Relaxed structures from a DFT study of EtOH adsorbed on bare 4H-SiC(11-20)

They can include metastable forms and reference structures, such as a clean host or a free molecule. Learned potentials proposed many of the starting structures, and made any amorphous part.

A slab (C58H6OSi56), relaxed in r2SCAN+rVV10 with the first 48 atoms held:
121
Lattice="10.6518 0 0 0 10.0683 0 0 0 30" pbc="T T F"
C 5.322 3.176 5
C 10.648 3.176 5
C 0.009 8.21 5
C 5.334 8.21 5
C 3.58 0.685 5.093
C 8.906 0.686 5.093
C 1.751 5.72 5.093
C 7.077 5.72 5.093
Si 0.177 4.915 5.233
Si 5.503 4.915 5.233
Si 5.154 9.95 5.233
Si 10.48 9.95 5.233
Si 3.742 2.418 5.278
Si 9.068 2.418 5.278
Si 1.589 7.452 5.278
Si 6.915 7.453 5.278
Si 2.654 0.008 6.533
Si 7.98 0.009 6.532
C 0.896 0.635 6.545
C 6.222 0.635 6.545
Si 0.884 2.519 6.497
Si 6.21 2.519 6.497
Si 2.677 5.043 6.533
Si 8.003 5.043 6.533
C 4.435 5.669 6.545
C 9.761 5.669 6.545
Si 4.447 7.553 6.497
Si 9.773 7.553 6.497
C 2.646 3.164 6.559
C 7.971 3.164 6.558
C 2.685 8.198 6.559
C 8.011 8.198 6.559
C 3.536 0.614 8.109
C 8.862 0.615 8.109
Si 3.553 2.506 8.117
Si 8.879 2.507 8.117
C 0.009 3.133 8.095
C 5.335 3.133 8.095
Si 0.018 5.021 8.114
Si 5.344 5.021 8.114
C 1.795 5.648 8.109
C 7.121 5.649 8.109
Si 1.778 7.54 8.117
Si 7.104 7.542 8.118
C 5.322 8.167 8.096
C 10.648 8.167 8.095
Si 5.313 10.055 8.114
Si 10.639 10.055 8.114
C 0.887 0.616 9.643
C 6.209 0.614 9.649
Si 0.883 2.509 9.643
Si 6.21 2.504 9.64
C 2.66 3.143 9.644
C 7.985 3.144 9.649
Si 2.668 5.029 9.643
Si 7.995 5.032 9.646
C 4.444 5.653 9.64
C 9.771 5.651 9.646
Si 9.774 7.547 9.646
Si 4.45 7.552 9.645
C 2.671 8.176 9.643
C 7.998 8.177 9.647
Si 2.666 10.063 9.646
Si 7.986 10.065 9.646
C 3.543 0.612 11.176
C 8.861 0.61 11.181
Si 3.547 2.496 11.169
Si 8.881 2.499 11.174
C 0.009 3.132 11.195
C 5.324 3.14 11.195
Si 0.016 5.021 11.176
Si 5.347 5.028 11.162
C 1.793 5.647 11.178
C 7.121 5.65 11.185
Si 1.778 7.541 11.171
Si 7.102 7.547 11.178
C 5.325 8.17 11.188
C 10.646 8.165 11.196
Si 5.322 10.059 11.207
Si 10.64 10.054 11.175
C 0.916 0.631 12.733
Si 6.218 2.486 12.725
C 2.655 3.166 12.721
C 7.964 3.163 12.741
C 4.433 5.665 12.718
C 2.69 8.192 12.721
C 8.005 8.195 12.746
Si 2.677 0.004 12.756
Si 7.965 0.012 12.764
C 6.203 0.624 12.766
Si 0.889 2.514 12.787
Si 2.675 5.044 12.75
Si 8.001 5.042 12.763
C 9.759 5.669 12.75
Si 4.459 7.568 12.789
Si 9.769 7.555 12.798
Si 3.651 2.38 14.048
Si 9.088 2.416 14.005
Si 5.49 5.011 14.049
Si 1.603 7.453 14.006
Si 6.892 7.457 14.028
Si 10.506 9.947 14.04
Si 0.187 4.92 14.056
C 3.604 0.66 14.177
C 8.943 0.692 14.167
C 1.763 5.719 14.197
C 7.094 5.712 14.229
C 0.011 3.182 14.285
C 5.274 3.222 14.307
C 0.021 8.208 14.29
C 5.311 8.187 14.281
Si 5.281 10.004 14.327
H 5.826 2.814 15.16
O 6.094 0.536 15.629
H 7.766 8.644 16.496
H 5.35 9.15 16.917
C 6.093 9.955 16.904
H 8.217 0.135 17.174
C 7.469 9.412 17.219
H 5.795 0.63 17.65
H 7.481 8.96 18.213

A slab (C58H6OSi56), relaxed in r2SCAN+rVV10 with the first 48 atoms held:
121
Lattice="10.6518 0 0 0 10.0683 0 0 0 30" pbc="T T F"
C 5.322 3.176 5
C 10.648 3.176 5
C 0.009 8.21 5
C 5.334 8.21 5
C 3.58 0.685 5.093
C 8.906 0.686 5.093
C 1.751 5.72 5.093
C 7.077 5.72 5.093
Si 0.177 4.915 5.233
Si 5.503 4.915 5.233
Si 5.154 9.95 5.233
Si 10.48 9.95 5.233
Si 3.742 2.418 5.278
Si 9.068 2.418 5.278
Si 1.589 7.452 5.278
Si 6.915 7.453 5.278
Si 2.654 0.008 6.533
Si 7.98 0.009 6.532
C 0.896 0.635 6.545
C 6.222 0.635 6.545
Si 0.884 2.519 6.497
Si 6.21 2.519 6.497
Si 2.677 5.043 6.533
Si 8.003 5.043 6.533
C 4.435 5.669 6.545
C 9.761 5.669 6.545
Si 4.447 7.553 6.497
Si 9.773 7.553 6.497
C 2.646 3.164 6.559
C 7.971 3.164 6.558
C 2.685 8.198 6.559
C 8.011 8.198 6.559
C 3.536 0.614 8.109
C 8.862 0.615 8.109
Si 3.553 2.506 8.117
Si 8.879 2.507 8.117
C 0.009 3.133 8.095
C 5.335 3.133 8.095
Si 0.018 5.021 8.114
Si 5.344 5.021 8.114
C 1.795 5.648 8.109
C 7.121 5.649 8.109
Si 1.778 7.54 8.117
Si 7.104 7.542 8.118
C 5.322 8.167 8.096
C 10.648 8.167 8.095
Si 5.313 10.055 8.114
Si 10.639 10.055 8.114
C 0.887 0.617 9.644
C 6.21 0.616 9.646
Si 0.888 2.512 9.641
Si 6.206 2.511 9.644
C 2.663 3.14 9.647
C 7.985 3.143 9.642
Si 2.671 5.027 9.643
Si 7.992 5.029 9.643
C 4.446 5.652 9.646
C 9.77 5.652 9.641
Si 4.449 7.546 9.647
Si 9.773 7.548 9.643
C 2.672 8.179 9.648
C 7.997 8.178 9.646
Si 7.987 10.066 9.645
Si 2.666 10.067 9.653
C 3.535 0.609 11.196
C 8.861 0.614 11.182
Si 3.552 2.505 11.189
Si 8.88 2.506 11.167
C 0.01 3.132 11.188
C 5.334 3.131 11.187
Si 0.019 5.018 11.162
Si 5.343 5.016 11.176
C 7.12 5.648 11.178
C 1.791 5.654 11.181
Si 1.778 7.549 11.175
Si 7.101 7.54 11.172
C 5.321 8.165 11.196
C 10.648 8.17 11.193
Si 5.311 10.056 11.181
Si 10.639 10.058 11.173
C 0.9 0.633 12.744
C 6.215 0.634 12.749
C 2.66 3.153 12.728
C 7.975 3.16 12.72
Si 2.682 5.025 12.732
C 9.762 5.673 12.727
C 8.01 8.198 12.732
Si 2.668 0.021 12.798
Si 7.972 0.007 12.759
Si 0.896 2.52 12.78
Si 6.206 2.518 12.785
Si 8.001 5.041 12.751
C 4.435 5.665 12.752
Si 4.452 7.55 12.798
Si 9.769 7.553 12.783
C 2.686 8.19 12.751
Si 9.063 2.41 13.997
Si 0.154 4.91 14.028
Si 1.603 7.423 14.025
Si 6.906 7.457 14.01
Si 10.488 9.935 14.043
Si 5.522 4.89 14.05
Si 5.122 9.976 14.065
C 8.917 0.675 14.198
Si 3.664 2.495 14.179
C 1.768 5.661 14.25
C 7.084 5.724 14.191
C 3.553 0.702 14.263
C 5.335 3.159 14.262
C 10.638 3.177 14.281
C 0.022 8.187 14.284
C 5.329 8.224 14.289
H 2.394 4.238 15.238
O 2.845 3.359 15.542
H 1.636 1.874 16.321
C 2.211 2.718 16.699
H 1.521 3.459 17.1
H 3.957 1.588 17.221
C 3.278 2.308 17.677
H 3.852 3.17 18.018
H 2.808 1.835 18.541

A slab (C58H6OSi56), relaxed in r2SCAN+rVV10 with the first 48 atoms held:
121
Lattice="10.6518 0 0 0 10.0683 0 0 0 30" pbc="T T F"
C 5.322 3.176 5
C 10.648 3.176 5
C 0.009 8.21 5
C 5.334 8.21 5
C 3.58 0.685 5.093
C 8.906 0.686 5.093
C 1.751 5.72 5.093
C 7.077 5.72 5.093
Si 0.177 4.915 5.233
Si 5.503 4.915 5.233
Si 5.154 9.95 5.233
Si 10.48 9.95 5.233
Si 3.742 2.418 5.278
Si 9.068 2.418 5.278
Si 1.589 7.452 5.278
Si 6.915 7.453 5.278
Si 2.654 0.008 6.533
Si 7.98 0.009 6.532
C 0.896 0.635 6.545
C 6.222 0.635 6.545
Si 0.884 2.519 6.497
Si 6.21 2.519 6.497
Si 2.677 5.043 6.533
Si 8.003 5.043 6.533
C 4.435 5.669 6.545
C 9.761 5.669 6.545
Si 4.447 7.553 6.497
Si 9.773 7.553 6.497
C 2.646 3.164 6.559
C 7.971 3.164 6.558
C 2.685 8.198 6.559
C 8.011 8.198 6.559
C 3.536 0.614 8.109
C 8.862 0.615 8.109
Si 3.553 2.506 8.117
Si 8.879 2.507 8.117
C 0.009 3.133 8.095
C 5.335 3.133 8.095
Si 0.018 5.021 8.114
Si 5.344 5.021 8.114
C 1.795 5.648 8.109
C 7.121 5.649 8.109
Si 1.778 7.54 8.117
Si 7.104 7.542 8.118
C 5.322 8.167 8.096
C 10.648 8.167 8.095
Si 5.313 10.055 8.114
Si 10.639 10.055 8.114
C 0.884 0.615 9.646
C 6.213 0.617 9.644
Si 0.88 2.51 9.645
Si 6.214 2.512 9.642
C 2.658 3.143 9.642
C 7.989 3.141 9.647
Si 2.667 5.028 9.642
Si 7.997 5.027 9.643
C 4.444 5.652 9.642
C 9.771 5.652 9.645
Si 4.447 7.548 9.643
Si 9.775 7.547 9.646
C 2.671 8.177 9.645
C 7.999 8.18 9.649
Si 2.661 10.065 9.645
Si 7.992 0 9.653
C 3.536 0.614 11.182
C 8.861 0.609 11.196
Si 3.554 2.505 11.166
Si 8.877 2.505 11.189
C 0.007 3.131 11.189
C 5.336 3.131 11.189
Si 0.018 5.015 11.175
Si 5.344 5.017 11.162
C 1.795 5.647 11.178
C 7.116 5.657 11.18
Si 1.776 7.54 11.172
Si 7.104 7.55 11.175
C 5.322 8.171 11.193
C 10.648 8.165 11.195
Si 5.314 10.059 11.174
Si 10.637 10.056 11.181
C 0.893 0.633 12.747
C 6.227 0.632 12.745
C 2.647 3.159 12.718
C 7.982 3.156 12.726
Si 8.007 5.026 12.725
C 4.438 5.674 12.728
C 2.685 8.197 12.731
Si 2.648 0.006 12.758
Si 7.995 0.022 12.801
Si 0.881 2.516 12.787
Si 6.219 2.519 12.785
Si 2.678 5.04 12.75
C 9.761 5.665 12.75
Si 9.779 7.55 12.797
Si 4.444 7.553 12.783
C 8.012 8.189 12.753
Si 3.733 2.408 13.997
Si 0.199 4.889 14.044
Si 5.477 4.907 14.031
Si 6.931 7.423 14.027
Si 1.58 7.457 14.009
Si 5.165 9.937 14.047
Si 10.451 9.976 14.063
C 3.591 0.673 14.198
Si 8.985 2.504 14.174
C 1.759 5.724 14.19
C 8.886 0.708 14.257
C 0.012 3.158 14.265
C 5.304 3.176 14.279
C 7.098 5.656 14.254
C 0.004 8.223 14.289
C 5.35 8.186 14.284
H 7.734 4.327 15.165
O 8.131 3.393 15.473
C 8.463 3.304 16.892
H 9.527 3.064 16.951
H 7.765 1.288 17.089
H 8.303 4.303 17.298
H 6.538 2.519 17.434
C 7.592 2.263 17.545
H 7.832 2.2 18.608

A slab (C58H6OSi56), relaxed in r2SCAN+rVV10 with the first 48 atoms held:
121
Lattice="10.6518 0 0 0 10.0683 0 0 0 30" pbc="T T F"
C 5.322 3.176 5
C 10.648 3.176 5
C 0.009 8.21 5
C 5.334 8.21 5
C 3.58 0.685 5.093
C 8.906 0.686 5.093
C 1.751 5.72 5.093
C 7.077 5.72 5.093
Si 0.177 4.915 5.233
Si 5.503 4.915 5.233
Si 5.154 9.95 5.233
Si 10.48 9.95 5.233
Si 3.742 2.418 5.278
Si 9.068 2.418 5.278
Si 1.589 7.452 5.278
Si 6.915 7.453 5.278
Si 2.654 0.008 6.533
Si 7.98 0.009 6.532
C 0.896 0.635 6.545
C 6.222 0.635 6.545
Si 0.884 2.519 6.497
Si 6.21 2.519 6.497
Si 2.677 5.043 6.533
Si 8.003 5.043 6.533
C 4.435 5.669 6.545
C 9.761 5.669 6.545
Si 4.447 7.553 6.497
Si 9.773 7.553 6.497
C 2.646 3.164 6.559
C 7.971 3.164 6.558
C 2.685 8.198 6.559
C 8.011 8.198 6.559
C 3.536 0.614 8.109
C 8.862 0.615 8.109
Si 3.553 2.506 8.117
Si 8.879 2.507 8.117
C 0.009 3.133 8.095
C 5.335 3.133 8.095
Si 0.018 5.021 8.114
Si 5.344 5.021 8.114
C 1.795 5.648 8.109
C 7.121 5.649 8.109
Si 1.778 7.54 8.117
Si 7.104 7.542 8.118
C 5.322 8.167 8.096
C 10.648 8.167 8.095
Si 5.313 10.055 8.114
Si 10.639 10.055 8.114
C 0.887 0.616 9.643
C 6.208 0.614 9.649
Si 0.883 2.51 9.643
Si 6.21 2.504 9.641
C 2.66 3.143 9.644
C 7.985 3.144 9.649
Si 2.668 5.03 9.643
Si 7.995 5.032 9.646
C 4.445 5.653 9.641
C 9.771 5.651 9.646
Si 9.774 7.547 9.646
Si 4.45 7.552 9.645
C 2.671 8.176 9.643
C 7.998 8.177 9.647
Si 2.666 10.063 9.646
Si 7.986 10.065 9.645
C 3.542 0.612 11.175
C 8.863 0.61 11.181
Si 3.547 2.496 11.17
Si 8.881 2.499 11.173
C 0.009 3.133 11.195
C 5.324 3.14 11.196
Si 0.017 5.022 11.175
Si 5.347 5.028 11.164
C 1.794 5.648 11.178
C 7.121 5.649 11.185
Si 1.78 7.542 11.172
Si 7.102 7.546 11.177
C 5.325 8.17 11.188
C 10.648 8.165 11.196
Si 5.322 10.059 11.206
Si 10.641 10.054 11.175
C 0.915 0.632 12.736
Si 6.216 2.482 12.726
C 2.655 3.168 12.722
C 7.963 3.161 12.74
C 4.434 5.666 12.72
C 9.759 5.668 12.749
C 2.692 8.193 12.724
C 8.006 8.194 12.745
Si 2.679 0.006 12.758
Si 7.962 0.011 12.76
C 6.2 0.621 12.764
Si 0.889 2.515 12.787
Si 2.675 5.046 12.751
Si 8.001 5.04 12.762
Si 4.463 7.571 12.791
Si 9.77 7.554 12.797
Si 9.085 2.415 14.004
Si 1.603 7.454 14.008
Si 6.896 7.454 14.029
Si 10.502 9.947 14.041
Si 3.651 2.386 14.051
Si 0.185 4.919 14.055
Si 5.492 5.01 14.051
C 3.608 0.667 14.175
C 8.935 0.689 14.172
C 1.76 5.719 14.197
C 7.098 5.709 14.23
C 0.008 3.181 14.285
C 5.275 3.222 14.309
C 0.019 8.208 14.29
C 5.318 8.187 14.283
Si 5.274 10.001 14.341
H 5.821 2.815 15.166
O 6.014 0.548 15.681
H 7.634 9.373 16.049
C 6.813 9.866 16.592
H 8.033 1.477 17.139
H 6.198 9.091 17.061
C 7.392 0.736 17.621
H 6.596 1.256 18.156
H 7.993 0.181 18.344

A slab (C58H6OSi56), relaxed in r2SCAN+rVV10 with the first 48 atoms held:
121
Lattice="10.6518 0 0 0 10.0683 0 0 0 30" pbc="T T F"
C 5.322 3.176 5
C 10.648 3.176 5
C 0.009 8.21 5
C 5.334 8.21 5
C 3.58 0.685 5.093
C 8.906 0.686 5.093
C 1.751 5.72 5.093
C 7.077 5.72 5.093
Si 0.177 4.915 5.233
Si 5.503 4.915 5.233
Si 5.154 9.95 5.233
Si 10.48 9.95 5.233
Si 3.742 2.418 5.278
Si 9.068 2.418 5.278
Si 1.589 7.452 5.278
Si 6.915 7.453 5.278
Si 2.654 0.008 6.533
Si 7.98 0.009 6.532
C 0.896 0.635 6.545
C 6.222 0.635 6.545
Si 0.884 2.519 6.497
Si 6.21 2.519 6.497
Si 2.677 5.043 6.533
Si 8.003 5.043 6.533
C 4.435 5.669 6.545
C 9.761 5.669 6.545
Si 4.447 7.553 6.497
Si 9.773 7.553 6.497
C 2.646 3.164 6.559
C 7.971 3.164 6.558
C 2.685 8.198 6.559
C 8.011 8.198 6.559
C 3.536 0.614 8.109
C 8.862 0.615 8.109
Si 3.553 2.506 8.117
Si 8.879 2.507 8.117
C 0.009 3.133 8.095
C 5.335 3.133 8.095
Si 0.018 5.021 8.114
Si 5.344 5.021 8.114
C 1.795 5.648 8.109
C 7.121 5.649 8.109
Si 1.778 7.54 8.117
Si 7.104 7.542 8.118
C 5.322 8.167 8.096
C 10.648 8.167 8.095
Si 5.313 10.055 8.114
Si 10.639 10.055 8.114
C 0.886 0.617 9.645
C 6.213 0.618 9.641
Si 0.882 2.512 9.646
Si 6.21 2.514 9.643
C 2.659 3.145 9.647
C 7.986 3.144 9.645
Si 7.996 5.031 9.645
C 9.773 5.65 9.646
C 4.444 5.651 9.645
Si 4.443 7.546 9.642
Si 9.777 7.545 9.644
C 2.668 8.175 9.648
C 7.999 8.178 9.643
Si 2.66 10.061 9.644
Si 7.991 10.063 9.643
Si 2.665 5.033 9.653
C 3.539 0.619 11.182
C 8.864 0.614 11.178
Si 3.552 2.513 11.175
Si 8.882 2.507 11.172
C 0.01 3.132 11.195
C 5.335 3.136 11.193
Si 0.02 5.022 11.181
Si 5.343 5.024 11.174
C 1.796 5.644 11.195
C 7.122 5.648 11.183
Si 1.779 7.54 11.19
Si 7.104 7.54 11.167
C 5.322 8.167 11.189
C 10.649 8.165 11.188
Si 5.312 10.053 11.162
Si 10.64 10.05 11.176
C 6.223 0.64 12.725
C 2.645 3.156 12.748
C 7.973 3.164 12.732
C 4.43 5.668 12.745
C 9.766 5.668 12.749
C 2.671 8.187 12.732
C 8.009 8.195 12.72
Si 2.65 10.059 12.737
Si 7.983 0.007 12.75
C 0.896 0.631 12.751
Si 0.879 2.515 12.797
Si 6.214 2.52 12.782
Si 8.011 5.042 12.76
Si 2.663 5.054 12.796
Si 4.435 7.555 12.779
Si 9.778 7.553 12.786
Si 3.73 2.393 14.022
Si 9.077 2.421 14.01
Si 5.495 4.902 14.043
Si 6.921 7.447 13.998
Si 5.176 9.95 14.026
Si 0.207 4.938 14.064
Si 10.462 9.925 14.05
C 3.567 0.634 14.245
C 8.899 0.689 14.192
C 7.065 5.712 14.198
Si 1.665 7.52 14.176
C 0.001 3.187 14.289
C 5.311 3.155 14.284
C 1.775 5.73 14.258
C -0.001 8.194 14.264
C 5.345 8.216 14.283
H 2.957 9.204 15.289
O 2.487 8.342 15.569
H 4.017 7.144 16.281
C 3.142 7.652 16.688
H 2.41 6.924 17.031
H 4.24 9.377 17.35
C 3.51 8.664 17.736
H 2.633 9.208 18.085
H 3.962 8.148 18.584

A slab (C58H6OSi56), relaxed in r2SCAN+rVV10 with the first 48 atoms held:
121
Lattice="10.6518 0 0 0 10.0683 0 0 0 30" pbc="T T F"
C 5.322 3.176 5
C 10.648 3.176 5
C 0.009 8.21 5
C 5.334 8.21 5
C 3.58 0.685 5.093
C 8.906 0.686 5.093
C 1.751 5.72 5.093
C 7.077 5.72 5.093
Si 0.177 4.915 5.233
Si 5.503 4.915 5.233
Si 5.154 9.95 5.233
Si 10.48 9.95 5.233
Si 3.742 2.418 5.278
Si 9.068 2.418 5.278
Si 1.589 7.452 5.278
Si 6.915 7.453 5.278
Si 2.654 0.008 6.533
Si 7.98 0.009 6.532
C 0.896 0.635 6.545
C 6.222 0.635 6.545
Si 0.884 2.519 6.497
Si 6.21 2.519 6.497
Si 2.677 5.043 6.533
Si 8.003 5.043 6.533
C 4.435 5.669 6.545
C 9.761 5.669 6.545
Si 4.447 7.553 6.497
Si 9.773 7.553 6.497
C 2.646 3.164 6.559
C 7.971 3.164 6.558
C 2.685 8.198 6.559
C 8.011 8.198 6.559
C 3.536 0.614 8.109
C 8.862 0.615 8.109
Si 3.553 2.506 8.117
Si 8.879 2.507 8.117
C 0.009 3.133 8.095
C 5.335 3.133 8.095
Si 0.018 5.021 8.114
Si 5.344 5.021 8.114
C 1.795 5.648 8.109
C 7.121 5.649 8.109
Si 1.778 7.54 8.117
Si 7.104 7.542 8.118
C 5.322 8.167 8.096
C 10.648 8.167 8.095
Si 5.313 10.055 8.114
Si 10.639 10.055 8.114
C 0.887 0.616 9.644
C 6.208 0.614 9.649
Si 0.883 2.509 9.643
Si 6.21 2.504 9.641
C 2.66 3.143 9.644
C 7.985 3.144 9.649
Si 2.668 5.029 9.643
Si 7.995 5.032 9.646
C 4.445 5.653 9.641
C 9.771 5.651 9.646
Si 9.774 7.547 9.646
Si 4.45 7.552 9.645
C 2.671 8.176 9.643
C 7.998 8.177 9.647
Si 2.666 10.063 9.646
Si 7.986 10.065 9.646
C 3.542 0.612 11.176
C 8.863 0.61 11.182
Si 3.547 2.496 11.17
Si 8.882 2.499 11.173
C 0.01 3.132 11.195
C 5.324 3.14 11.196
Si 0.017 5.021 11.175
Si 5.347 5.028 11.163
C 1.793 5.647 11.178
C 7.121 5.649 11.186
Si 1.779 7.542 11.172
Si 7.102 7.546 11.178
C 5.324 8.17 11.187
C 10.647 8.165 11.196
Si 5.322 10.059 11.206
Si 10.641 10.054 11.176
C 0.915 0.632 12.737
Si 6.217 2.481 12.726
C 2.655 3.167 12.722
C 7.963 3.161 12.74
C 4.434 5.665 12.72
C 9.759 5.668 12.749
C 2.692 8.193 12.723
C 8.006 8.194 12.744
Si 2.679 0.006 12.758
Si 7.962 0.011 12.761
C 6.2 0.62 12.765
Si 0.889 2.515 12.787
Si 2.675 5.045 12.751
Si 8.001 5.04 12.763
Si 4.462 7.57 12.788
Si 9.77 7.554 12.797
Si 9.086 2.415 14.004
Si 1.602 7.454 14.007
Si 6.897 7.453 14.029
Si 10.501 9.947 14.043
Si 3.651 2.385 14.051
Si 0.185 4.919 14.055
Si 5.493 5.01 14.051
C 3.608 0.666 14.178
C 8.934 0.689 14.174
C 1.761 5.719 14.197
C 7.098 5.708 14.231
C 0.009 3.181 14.285
C 5.275 3.222 14.309
C 0.019 8.208 14.29
C 5.317 8.184 14.278
Si 5.274 9.998 14.341
H 5.821 2.816 15.167
O 6.023 0.531 15.683
H 7.405 9.088 16.054
C 6.824 9.857 16.591
H 7.565 0.479 17.002
H 5.272 8.52 17.239
C 5.982 9.225 17.675
H 5.423 9.99 18.215
H 6.617 8.69 18.385
